WFe5Al4(101) surface in P4/mmm, 5.6 Å film / r²SCAN (remark: doubtful) / WF: 4.16 eV
NiAgAl2(110) surface in P4/mmm, 12.3 Å film / TM / WF: 4.58 eV
Co4Ni3 in P63/m / MEAM (force field) / minimum optical phonon frequency ω_min at the Γ point (imaginary modes negative): 157.6 cm-1
ZrNb2N in P4/nmm / HSE06 / density of states within about 0.4 eV of the Fermi energy: 0.549 states/eV per atom
ordered W0.5Mo4.5Ge3 in C2, neutral N_i, 32-atom cell, from the pure elements / r²SCAN / formation enthalpy: 1.51 eV
YRh2B2C(100) surface in I4/mmm, 7.5 Å film / r²SCAN / WF: 4.33 eV
In2GeSTe2 in I4mm / PET-OMAD-S (machine-learned potential) (remark: without LO-TO splitting) / ω_max(Γ): 182 cm-1
ordered Mg0.75Hg0.25S in Cmmm, neutral S_Hg, 32-atom cell, from the pure elements / r²SCAN+D3(BJ)-ATM / formation enthalpy: 1.89 eV
MoCu3Se4 in P-43m, neutral V_Se, 32-atom cell / r²SCAN / mean radial displacement of the defect's first coordination shell (positive outward): -0.222 Å / maximum displacement of a host atom from its unrelaxed position: 0.285 Å
Zn3SnSi2O9 in C2 / HSE06 / V/N: 14.3 Å³ per atom
Li4SeO5(001) surface in C2/c, 15.5 Å film / LDA / electron affinity: 2.89 eV
VCr4Mo2 in C2/m / GGA-PBEsol / average distance d_avg from Cr to the 8 nearest atoms: 2.535 Å
K5CoPoO2 in P4/mmm, Te_Po, 1 in 4 / r²SCAN+rVV10 / calculated widest band gap in the vicinity of the Fermi level: 0.738 eV / calculated HOMO-LUMO gap: 0.738 eV
ZrVN2 in I41/amd, Co_V, 1 in 8 / GGA-PBEsol (remark: not the ground state; doubtful) / density of states within about 0.4 eV of the Fermi energy: 0.586 states/eV per atom / spin polarization P close to the Fermi level: -10.08 % / total magnetization of the cell: 1.961 μB / maximum local spin moment: 1.943 μB
RuCo2Ni2Si10 in I4/mmm, Sn substituting for Si (next to 2 Co, 2 Ni and 6 Si), 5% Sn / r²SCAN (remark: doubtful: the cells may differ in a second way, such as a distortion that only some of them made, so their differences needn't come from the stated change) / cell parameter a: 3.813 Å / c: 27.74 Å
Mo4Co3NiGe4 in Pm / r²SCAN / crystal density: 9.503 g/cm^3 / avg. NN distance r_NN: 2.400 Å / cell parameter a: 6.094 Å / b: 3.708 Å / c: 7.037 Å / angle between the a and c axes of the conventional cell: 90.50 deg
SrCuZn3(100) surface in Cmcm, 9.0 Å film / GGA-PBEsol / WF: 3.61 eV
Au7Ag2 in P-31m, Cd_Au (next to 6 Ag and 6 Au), 1 in 21 / SevenNet-l3i5 (machine-learned potential) / substitution energy: -0.29 eV
Sr2ZnO3 in C2/c, (001) surface, 11.8 Å film / rigid-ion Morse (force field) / specific surface energy: 0.95 J m-2
CsGaH4(100) surface in Pnma, 14.8 Å film / GGA-PBEsol (remark: doubtful: the cells may differ in a second way, such as a distortion that only some of them made, so their differences needn't come from the stated change) / calculated E_g (direct): 4.485 eV
V5Cr in Cmmm / GGA-PBEsol / V/N: 12.6 Å³ per atom
BaScAsO5 in C2/c, neutral V_Sc, 32-atom cell, from the pure elements / MACE-MPA-0 (machine-learned potential) / formation enthalpy: 11.06 eV
CsTiTe2 in C2/c / HSE06 / calculated VBM–CBM gap: 1.90 eV
Zr2Co12P7 in P-6, Se_P (site 1 of 3), 1 in 14 / GGA-PBEsol (remark: doubtful: the average over energy may be far from the value at the Fermi level itself, and can even change the other way) / spin polarization P close to the Fermi level: -6.55 %
chalcopyrite CuBSe2, Ga_Cu, 1 in 8 / r²SCAN+rVV10 / substitution energy: 2.66 eV
HfTiCu(001) surface in P4/nmm, 10.6 Å film / GGA-PBEsol / density of states within about 0.2 eV of the Fermi energy: 1.332 states/eV per atom
ordered Sn0.5Si0.5O2 in Cmmm, Bi_Si, 1 in 4 / r²SCAN / substitution energy: 6.37 eV
GaAl2As2Sb in Imm2, neutral V_Al, 30-atom cell, from the pure elements / GGA-PBEsol / formation enthalpy: 3.26 eV
Bi2InS4I in C2/m / GGA-PBEsol / calculated widest band gap in the vicinity of the Fermi level: 1.434 eV / calculated HOMO-LUMO gap: 1.434 eV
In3P2As in Cc / GGA-PBEsol (remark: doubtful: the gap is so narrow that the bands may be inverted) / electron band mass: 0.02 m_0
L10 VIr in P4/mmm, Mg substituting for V, 1 in 16 / MACE-MPA-0 (machine-learned potential) / substitution energy: 0.59 eV
ordered BaMgSi0.5Ge0.5 in Pmc21 / MACE-MPA-0 (machine-learned potential) / V/N: 28.6 Å³ per atom